DFT results

When the (11-20) surface of WTaTi (P3m1, No. 156) (thickness t = 11.3 Å) is calculated with DFT (r2SCAN), the surface energy is 2.61 J/m². When substitutional N on the P site (site 1 of 8) in ordered Ga0.625Al0.375P (Pm, No. 6) (1 in every 16 substituted) is calculated with PBE0, the calculated widest gap near the Fermi level is 1.928 eV and the calculated gap between filled and empty levels is 1.928 eV. We ran DFT-PBEsol on the (010) surface of PdCo3SiGe3 (Cm) (7.1 Å film) and found that its density of states within about 0.2 eV of the Fermi level is 0.692 states/eV per atom. We ran hybrid DFT (HSE06) on the (010) surface of Ti2V2C3 (C2/m) (7.5 Å film) and found that its work function is 3.27 eV. We ran rev-vdW-DF2 on a sheet of Nb2WMo2S10 and found that its calculated widest gap near the Fermi level is 1.091 eV and its calculated gap between filled and empty levels is 0.000 eV. When substitutional Ca on the K site (9-fold site) in InKBr3 (P-3, No. 147) (1 in every 8 substituted) is calculated with DD-r²SCANH, the calculated widest gap near the Fermi level is 2.216 eV, the calculated gap between filled and empty levels is 1.866 eV, the net spin moment of the cell is 1 μB and the largest spin moment on one atom is 0.272 μB. We ran hybrid DFT (HSE06) on Hf3SnO8 (P2) and found that its energy of mixing from SnO2 and HfO2 in the Pbcn structure is 9.751 meV/atom. When Co substituting for Al in AgAlO2 (P63/mmc) (1 in 8) is calculated with DFT (r2SCAN), the substitution energy is 4.72 eV. We ran HSE12 on Co3NiSi8 (P4/mmm) and found that its density of states within about 0.4 eV of the Fermi level is 0.198 states/eV per atom. We ran DFT (r2SCAN) on PbS2 (Pa-3, No. 205) and found that its volume is 27.7 Å³ per atom. When Cu3AgCo3 (Cm, No. 8) is calculated with v2-sregTM, the magnetic moment is 0.72 μB per atom. We ran hybrid DFT (HSE06) on substitutional Cu on the Au site (next to 4 Ag and 8 Au) in Ag4Au5 (I4/mmm, No. 139) (1 in every 15 substituted) and found that its density of states within about 0.4 eV of the Fermi level is 0.245 states/eV per atom. We ran r²SCAN+SOC on substitutional Si on the C site (next to 3 Ta and 3 V) in VNbTaC2 (R3m, No. 160) (1 in every 14 substituted) and found that its density of states within about 0.4 eV of the Fermi level is 0.408 states/eV per atom. When a (001) film of Cr2ZrS4 (about 11 Å thick (on the ordered crystal's own axes)) is calculated with DFT (LDA), the work function is 4.71 eV. When a (11-20) film of LaAuAs (about 9 Å thick (on the ordered crystal's own axes), with Cu for the outermost Au) is calculated with WC, the work function is 2.93 eV. When the (010) surface of YO2 (C2/m, No. 12) (thickness t = 3.7 Å) is calculated with DFT (r2SCAN), the calculated band gap is 3.52 eV. We ran DFT (r2SCAN) on the (001) surface of Zr8CN2 (C2/m) (14.6 Å film) and found that its work function is 4.05 eV. When the neutral Cd vacancy (next to 2 S and 2 Se) in ordered Mg0.25Cd0.75S0.75Se0.25 (Cm, No. 8) (48-atom supercell) is calculated with PBEsol+D3 (remark: doubtful: the moment doesn't fit the electron count, so bands are partly filled on this k-mesh), the net spin moment of the cell is 0.804 μB and the largest spin moment on one atom is 0.089 μB. When CoNi5 (P4/mmm) is calculated with hybrid DFT (HSE06), the magnetic moment is 0.97 μB per atom. When substitutional Zn on the Sn site in SnRh3 (Pm-3m, No. 221) (1 in every 8 substituted) is calculated with hybrid DFT (HSE06), the density of states within about 0.4 eV of the Fermi level is 0.570 states/eV per atom. We ran r²SCAN+rVV10 on a neutral N vacancy (site 2 of 8) in Sc3GaAl4N8 (Cm) (32-atom cell, from the pure elements) and found that its formation energy is 4.71 eV. We ran hybrid DFT (HSE06) on RuPbTeO6 (P312, No. 149) and found that its calculated widest gap near the Fermi level is 1.430 eV, its calculated gap between filled and empty levels is 1.430 eV and its largest spin moment on one atom is 1.537 μB. When Y6C2NTe3 (C2/m) is calculated with SOGGA (remark: doubtful: it includes the strain energy of another functional's geometry), the formation energy is -1.11 eV per atom. We ran DFT (r2SCAN) on the neutral Pt vacancy (site 2 of 4) in Pd2Pt9Sb (P4/mmm, No. 123) (24-atom cell, μi = μi(pure element)) and found that its formation energy is 0.87 eV. We ran GAM on ordered Mg0.75Zn0.25WO4 (C2, No. 5) (remark: doubtful: it includes the strain energy of another functional's geometry) and found that its formation energy is -1.90 eV per atom. We ran DFT (LDA) on a neutral Sc-on-Bi antisite in BiSnSc4N2 (P-6m2, No. 187) (32-atom cell, μi = μi(pure element)) (remark: doubtful: it includes the strain energy of another functional's geometry) and found that its formation energy is 1.12 eV. We ran DFT (r2SCAN) on the neutral Au vacancy (site 3 of 3) in CuAg6Au5 (Immm, No. 71) (36-atom supercell) and found that its density of states within about 0.4 eV of the Fermi level is 0.261 states/eV per atom. We ran DFT (r2SCAN) on BiPdMg2 (P4/mmm, No. 123) and found that its volume is 21.0 Å³ per atom. When the (0001) surface of Co (P6/mmm) (10.4 Å film) is calculated with DFT (r2SCAN), the density of states within about 0.2 eV of the Fermi level is 0.618 states/eV per atom, the spin polarisation near the Fermi level is -53.24 % and the largest spin moment on one atom is 2.124 μB. We ran rev-vdW-DF2 on substitutional Ga on the Si site (site 2 of 2) in ScSi2NbO8 (I-4, No. 82) (1 in every 4 substituted) (remark: doubtful: it includes the strain energy of another functional's geometry) and found that its substitution energy is 4.37 eV. We ran DFT (r2SCAN) on the neutral Cd vacancy (next to 2 S and 4 Se) in ordered CdS0.5Se0.5 (P-1, No. 2) (36-atom supercell) and found that its mean outward shift of the defect site's first shell of neighbours is 0.129 Å and its largest shift of a host atom is 0.200 Å. When Zr substituting for Sc in ScTiMn4 (F-43m) (1 in 4) is calculated with DFT-PBEsol, the substitution energy is -0.17 eV.